the wurtzite HgTe (10-10) surface (t_film = 15.9 Å) was studied in r2SCAN meta-GGA, where its mean nearest-neighbor separation equals 2.807 angstrom, its slab thickness d between the centres of the outermost atoms equals 13.87 angstrom and its min. internuclear distance equals 2.732 angstrom.
Within PBE+D3(BJ), Sc2BiInTe6 in #6 is found to have a mean bond length at the Bi site for 6-fold coordination of 3.125 angstrom and a mean bond length at the In site for 6-fold coordination of 3.053 angstrom.
A neutral zinc monovacancy in Zn2Mg5O7 in #2 (supercell size: 28 atoms) was studied in GGA-PBE, where its calculated widest DOS gap near the Fermi level EF equals 3.199 eV and its calculated HOMO-LUMO gap equals 0.000 eV.
An isolated sheet of MoNbSe4 was studied in rSCAN, where its mean density of states in a window of roughly ±0.4 eV centred on EF equals 0.526 states/eV per atom.
A gallium atom occupying a manganese lattice site in H4FeMnO4 in #10 (site fraction 1/4) was studied in rVV10 (remark: not the ground state), where its a-axis length equals 4.588 angstrom, its unit-cell parameter b equals 3.295 angstrom, its lattice parameter c equals 5.740 angstrom, its mean dopant–neighbour distance over the 6 closest atoms equals 2.037 angstrom and its per-atom volume change ΔV/V0 equals -1.050 %.
the δ-Ni3Sb (100) surface (t_film = 8.4 Å) was studied in GGA-PBEsol, where its mean density of states in a window of roughly ±0.2 eV centred on EF equals 0.922 states/eV per atom.
The (110) surface of Cs2Ga2Br3Cl3 in Fmm2 (15.0 Å film) was studied in GGA-PBEsol, where its EA equals 4.55 eV.
Within GGA-PBEsol, Hg7Rb2 in #164 is found to have a mean density of states in a window of roughly ±0.4 eV centred on EF of 0.360 states/eV per atom.
Within GGA-PBEsol, a gallium atom occupying a silicon lattice site (next to 1 Si and 3 Sn) in ordered Sn0.5Ge0.25Si0.25 in #156 (x_Ga = 25%) is found to have a mean density of states in a window of roughly ±0.4 eV centred on EF of 0.188 states/eV per atom.
Within GGA-PBE, a tungsten atom occupying a zirconium lattice site in ordered Hf0.25Zr0.5Ti0.25N in #123 (x_W = 12.5%) is found to have a mean density of states in a window of roughly ±0.4 eV centred on EF of 0.385 states/eV per atom.
FeNi3B4 in Pm was studied in GGA-PBEsol, where its a-axis length equals 3.906 angstrom, its unit-cell parameter b equals 2.964 angstrom and its lattice parameter c equals 5.660 angstrom.
Within HSE06 hybrid DFT, GaIn2As3 in #8 is found to have a calculated widest DOS gap near the Fermi level EF of 0.688 eV and a calculated HOMO-LUMO gap of 0.688 eV.
Within GGA-PBE, a neutral hafnium monovacancy in anatase HfO2 (supercell of 30 atoms, under oxygen-rich conditions) is found to have an energy of formation of 7.03 eV.
Within PBEsol+D3(BJ), an isolated sheet of Sb2S3 is found to have an ionization potential of 5.96 eV.
An isolated sheet of ordered SnS0.25Se0.5Te0.25 in #6 (2-layer-thick film) was studied in DFT-LDA, where its ionization potential equals 4.36 eV.
A sheet of Sn2Ge2S5Se3 was studied in rSCAN (remark: doubtful: it includes the strain energy of another functional's geometry), where its mixing energy relative to isostructural Sn4S5Se3 and Ge4S5Se3 sheets equals 19.59 meV/atom.
Within GGA-PBEsol, GaBP2 in #156 is found to have an a-axis length of 3.488 angstrom, a lattice parameter c of 5.907 angstrom, a density ρ of 3.801 g cm⁻³, a mean nearest-neighbor separation of 2.074 angstrom and a min. internuclear distance of 1.974 angstrom.
Within B3LYP, a tin atom occupying a silicon lattice site in zinc blende Si0.5Ge0.5 (site fraction 1/16) is found to have a calculated widest DOS gap near the Fermi level EF of 1.732 eV and a calculated HOMO-LUMO gap of 1.732 eV. As measured, Si0.5Ge0.5 (alloy, amorphous) has an optical gap of 1.45 eV (film, hydrogenated a-Si,Ge:H, about 50 at.% Ge, glow discharge, Tauc plot).
Within GGA-PBEsol, the Ta2BaO6 (100) surface in #55 (t_film = 6.1 Å) is found to have an EA of 2.87 eV.
A neutral cobalt-on-iron antisite in NiCoFe in #156 (supercell size: 27 atoms) was studied in GGA-PBE, where its mean outward NN displacement Δr around the defect equals -0.009 angstrom and its largest displacement magnitude among host-lattice atoms equals 0.013 angstrom.
Within DFT-LDA, the ordered Sn0.5Si0.5O2 (100) surface in #31 (t_film = 5.9 Å) (remark: doubtful: it includes the strain energy of another functional's geometry) is found to have a surface energy γ of 1.59 J/m^2.
GaAuLi2 in #216 was studied in GGA-PBEsol, where its mean density of states in a window of roughly ±0.2 eV centred on EF equals 0.296 states/eV per atom and its ⟨vF⟩ equals 10.39 10⁵ m/s.
Within PBE+D3(BJ), AgSe in #216 is found to have a mean density of states in a window of roughly ±0.4 eV centred on EF of 0.822 states/eV per atom.
Within DFT-LDA, a neutral antimony-on-scandium antisite in half-Heusler NiScSb (48-atom cell, chemical potentials of the pure elements) (remark: doubtful: it includes the strain energy of another functional's geometry) is found to have an energy of formation of 3.08 eV.